DFT results

- Zr2Tl3C (space group P63/mmc): r²SCAN net spin moment 0.00 μ_B/atom
- alpha-bismuth trifluoride, compare: structure: PBE against the same structure PBE energy relative to the lower-energy structure reported in the trial 269 meV/atom
- CsTiF<sub>5</sub> (space group Pnma): r²SCAN net spin moment 0.00 μ_B/atom
- Li<sub>4</sub>OsO<sub>5</sub> (space group P-1): r²SCAN density 5.67 g/cm^3, ΔE vs. competing phases -22 meV/atom, cohesion energy 4.70 eV per atom
- PtGa2Br8 (space group C2/m): r2SCAN+rVV10 magnitude of the lattice energy 142.0 kJ mol⁻¹
- BaYCuTe<sub>3</sub> (space group Cmcm): r2SCAN+rVV10 formation energy -1.48 eV per atom
- Fe<sub>5</sub>NiAs<sub>6</sub> (space group C2/m): r²SCAN net spin moment 0.00 μ_B/atom
- SrIF (space group P4/nmm): rev-vdW-DF2 density 4.87 g/cm^3, ΔE vs. competing phases -52 meV/atom